DFT results

At the HSE06 level, LiH₂SeI in #51 shows a calculated largest Eg near the Fermi energy of 4.403 eV and a calculated HOMO-LUMO energy gap ΔEHL of 4.403 eV.

At the r2SCAN level, Co₂MoSi₃ in #160 shows a calculated largest Eg near the Fermi energy of 0.361 eV and a calculated HOMO-LUMO energy gap ΔEHL of 0.361 eV.

At the r2SCAN+rVV10 level, a neutral Pb-on-Po antisite in PbPo in Fm-3m (32-atom cell) shows a calculated HOMO-LUMO energy gap ΔEHL of 0.000 eV.

According to PBEsol, the (11-20) surface of Hf2S3 in R-3 (6.1 Å film) has a calculated bandgap energy of 0.00 eV.

At the PBEsol level, Zn substituting for Ag in Cs4Au3Ag in Pmm2 (1 in 4) shows a ΔE_sub of -0.22 eV.

According to SevenNet-0 (machine-learned potential), BaCaPb in #129 (remark: doubtful: it relaxed to a cell whose proportions differ from the given one's by over 8%) has a bulk modulus K of 25 GPa.

According to LDA, a (001)-cut slab of TiTaSn (about 7 Å thick, with Al for the outermost Sn) has a calculated bandgap energy of 0.00 eV.

According to r2SCAN, the (101̄0) surface of Mo₂CrRuN₄ in #164 (9.7 Å film) has an electronic density of states near the Fermi level (within about 0.2 eV) of 0.456 states/eV per atom, a spin polarization P close to the Fermi level of 9.71 % and a largest single-site spin moment (m_max) of 2.389 μ_B.